{"formula": "Y6Ga2SeS11", "sg": "Cm", "xc": "PBEsol", "V/N [Å³ per atom]": 22}
{"formula": "Bi3CuGeSe7", "sg": "P63", "xc": "PBEsol", "V/N [Å³ per atom]": 25}
{"formula": "Y2Ni3TlGe4", "sg": "P-4m2", "xc": "r2SCAN+rVV10", "V/N [Å³ per atom]": 17}
{"formula": "Ag2ZnSiS4", "sg": "Pmn21", "xc": "HSE06", "V/N [Å³ per atom]": 21}
{"formula": "Mg3HgO2S2", "sg": "C2", "xc": "MACE-MPA-0+D3(BJ) (machine-learned potential)", "V/N [Å³ per atom]": 18}
{"formula": "YGaCO", "sg": "C2/m", "xc": "r2SCAN", "V/N [Å³ per atom]": 14}
{"formula": "Pb4Sn4SeS5Te2", "sg": "Fmm2", "xc": "PET-OMat-S (machine-learned potential)", "V/N [Å³ per atom]": 29}
{"formula": "ZrSe5", "sg": "Cmcm", "xc": "LDA", "V/N [Å³ per atom]": 25}
{"formula": "CuZrP2", "sg": "P4/nmm", "xc": "r2SCAN", "V/N [Å³ per atom]": 15}
{"formula": "Sr2Pd", "sg": "I4/mcm", "xc": "r2SCAN+D3(BJ)-ATM", "V/N [Å³ per atom]": 33}
{"formula": "Bi4STe5", "sg": "Cm", "xc": "r2SCAN+D3(BJ)", "V/N [Å³ per atom]": 34}
{"formula": "Ta5Pd", "sg": "P4/mmm", "xc": "PBEsol", "V/N [Å³ per atom]": 17}